Formula; Symmetry; Functional; DOS at the Fermi level [per eV per atom]
VRu4Si3; P4/mmm; r2SCAN; 0.17
Ca2Ge3; Cmcm; r2SCAN; 0.34
ZrFe4Ge6; I-42m; r2SCAN; 0.060
Cr3Pd12Cu; P4/mmm; r2SCAN; 1.35
La3IrAl3Si2; P-62m; r2SCAN; 0.30
Ca3MgZn3; C2/m; r2SCAN; 0.69
MgFe6Ge4; R-3m; r2SCAN; 0.35
CaY2Mg3; P4/mmm; r2SCAN; 0.88
Pt2InGe2; C2/m; r2SCAN; 0.23
BaLaSn2; Cmcm; r2SCAN; 0.48
HoV6Sn6; P6/mmm; r2SCAN; 0.30
Sc2HfS4; Cmmm; r2SCAN; 0.41
MgCuIn; Pnma; r2SCAN; 0.31
La2Ga2Te; R-3m; r2SCAN+rVV10; 0.26
TaFe4Ni; F-43m; r2SCAN; 0.46
LiMg2Ag; Fm-3m; r2SCAN; 0.32